DFT results

formula & symmetry & theory & result \\
\hline
Pd6BiTe & P4/mmm & r²SCAN & D(EF) with spin-orbit interaction 0.86 per eV per atom \\
Rb3Ag2CaF9 & P-3m1 & r²SCAN & energy above the hull (EAH) 27 meV per atom; atomization energy per atom 3.79 eV per atom; theoretical density 4.46 g/cm^3 \\
ordered NiIn0.5Al0.5 & P4/mmm & r²SCAN & ε2 at 0.5 eV excluding the intraband (Drude) term 7.4; ε2 at 0.75 eV excluding the intraband (Drude) term 3.6; ε2 at 1 eV excluding the intraband (Drude) term 4.2; ε2 at 1.25 eV excluding the intraband (Drude) term 5.5; ε2 at 1.5 eV excluding the intraband (Drude) term 6.9; ε2 at 2 eV excluding the intraband (Drude) term 12 \\
Nb10Si6C & P-31m & r²SCAN & bare Drude plasma energy 3.36 eV; lowest-energy plasmon 20.46 eV; solar absorptance at zero transmittance 42 %; luminous transmittance of a 10 nm thick film 22 %; hyperbolic bandwidth 0.00 eV; average imaginary part of the interband relative permittivity (800–2500 nm) 45 \\
CrZr3S6 & R-3 & r²SCAN & worst-axis ρ0λ 394 ×10⁻¹⁶ Ω m² \\
ordered Ba0.5Ca0.5Pd & R-3m & r²SCAN & nearest-neighbour Ca–Pd distance 2.88 Å; nearest-neighbour Ba–Pd distance 3.40 Å \\
Cu6Si & R-3m & r²SCAN & 3d orbital population per Cu atom (occupied states) 9.8; band center ε_3d − EF of occupied Cu states -3.34 eV; 3p orbital population per Si atom (occupied states) 3.5; band center ε_3p − EF of occupied Si states -4.54 eV \\
barium cerium niobate (Ba2CeNbO6) & C2/m & r2SCAN+U & size of the Nb NMR quadrupolar coupling CQ 5.82 MHz; Nb NQR frequency ν_NQR (highest line) 0.900 MHz \\